DFT results

(Sc_Al)₂ complex at the 180° domain wall lying in the (21$\bar{3}$0) plane of wurtzite AlN, IDB* structure, kink-kink separation 2.5 cells, kink-mediated wall motion using the existing kinks, charge q = 0, defect at (0.333, 0.667, 0) + (-0.667, -0.333, 0) in nonpolar-parent fractional coordinates, areal density 1/(123 Å²) on the wall
functional: r2SCAN on r2SCAN+rVV10 geometries
remark: not checked against measurements
highest overall climb for the wall to pass the defect (easier direction): 1.597 eV
highest overall climb for the wall to pass the defect (harder direction): 1.614 eV
barrier for the same area of wall without the defect: 1.519 eV

(Sc_Ga)₂ complex at the 180° domain wall lying in the (10$\bar{1}$0) plane of wurtzite GaN, inversion boundary IDB* with zigzag structure, defect charge state 0, located at (0.333, 0.667, 0) and (-0.667, -0.333, 0) of the paraelectric parent cell, periodic wall area 99 Å² per defect, wall moved without bending
functional: r2SCAN on r2SCAN+rVV10 geometries
remark: not checked against measurements
highest overall climb for the wall to pass the defect (easier direction): 3.527 eV
highest overall climb for the wall to pass the defect (harder direction): 3.527 eV
barrier for the same area of wall without the defect: 3.418 eV